Simulation summary

compound, symmetry, system, method, remark, result
CoFeIr2Zr2, #12, -, MACE-MPA-0 (machine-learned potential), -, atomic volume 16 Å³ per atom
nickel disilicide (NiSi2), #225, "Na-on-Ni substitution, 1 of 8 replaced", r2SCAN+rVV10, -, ΔE_sub 5.1 eV
In2AgSc3, #164, "(10-10) surface plane, t_film = 12.8 Å", r2SCAN+rVV10, -, DOS near E_F (about ±0.2 eV) 0.793 states/eV per atom
Al4Ru5W, #123, "neutral Ru vacancy defect (site 2 of 3), cell size N_atoms = 40", r²SCAN, -, mean outward relaxation of the nearest neighbours around the defect -0.059 Å; maximum host-atom displacement 0.114 Å
FeHf4Si, #124, "(101) surface plane, t_film = 4.1 Å", HSE, doubtful: it includes the strain energy of another functional's geometry, surface energy per unit area 2.0 J/m2
Zr2Hf5C3N4, #8, "S-on-N substitution (site 3 of 4), 1 of 12 replaced", TM, -, DOS near E_F (about ±0.4 eV) 0.254 states/eV per atom
CaLa2Zn, Immm, "(001) surface, 12.3 Å film", HSE03, -, DOS near E_F (about ±0.2 eV) 1.152 states/eV per atom
BiSrO2Br, #11, "(010) surface plane, t_film = 6.4 Å", HSE12, doubtful: the cell's symmetry or starting geometry may have kept it from a lower structure, IP 6.1 eV